Calculated properties

We ran DFT-PBEsol on a neutral In vacancy (site 3 of 3) in In7Te10 (space group R32) (34-atom cell) and found that its mean outward shift of the defect site's first shell of neighbours is -0.052 Å and its largest shift of a host atom is 1.342 Å.
When a neutral Mg antisite on the Sc site (Mg_Sc) in MgSc2Ga2 (space group P4/mbm) (30-atom host supercell) is calculated with DFT-PBEsol, the mean outward shift of the defect site's first shell of neighbours is 0.018 Å and the largest shift of a host atom is 0.043 Å.
We ran r²SCAN+D3(BJ) on a neutral Hf vacancy defect (Vac_Hf) in HfSiTe (hafnium silicon telluride) (space group P4/nmm) (24-atom host supercell) and found that its mean outward shift of the defect site's first shell of neighbours is -0.025 Å and its largest shift of a host atom is 0.069 Å.
When a neutral Al antisite on the P site (Al_P) (next to 4 Ga) in ordered Ga0.8Al0.2P (space group Imm2) (30-atom host supercell) is calculated with DFT-PBE, the mean outward shift of the defect site's first shell of neighbours is 0.086 Å and the largest shift of a host atom is 0.115 Å.
We ran DFT-PBE on a neutral P vacancy defect (Vac_P) in B4SbP3 (space group P-43m) (32-atom host supercell) and found that its mean outward shift of the defect site's first shell of neighbours is 0.171 Å and its largest shift of a host atom is 0.232 Å.
When a neutral Hf vacancy defect (Vac_Hf) (site 2 of 2) in ordered HfGe0.5Si0.5O4 (space group I-4m2) (48-atom host supercell) is calculated with DFT-PBEsol, the mean outward shift of the defect site's first shell of neighbours is 0.119 Å and the largest shift of a host atom is 0.309 Å.
When a neutral Ga vacancy in GaSb (space group I-4m2) (under +3% of biaxial strain in the (001) plane, 32-atom cell) is calculated with DFT-PBEsol, the mean outward shift of the defect site's first shell of neighbours is -0.314 Å and the largest shift of a host atom is 0.332 Å.
When a neutral Sb vacancy defect (Vac_Sb) in rosiaite-type strontium metaantimonate (27-atom host supercell) is calculated with DFT-PBE, the mean outward shift of the defect site's first shell of neighbours is 0.191 Å and the largest shift of a host atom is 0.260 Å.